## gas-phase oxidative addition Mo(EtCp)2 + CH3CH2I → Mo(C2H5)(EtCp)2I
ωB97X-D3(BJ) results
internuclear distance R(C-I) of the ruptured bond in the reaction product: 3.26 angstrom
Mayer bond order between the formerly bonded C and I atoms in the product: 0.00
length of the newly formed Mo–C bond in the product: 2.23 angstrom
product Mayer bond order for the newly created Mo–C bond: 0.94
length of the newly formed Mo–I bond in the product: 2.78 angstrom
product Mayer bond order for the newly created Mo–I bond: 0.96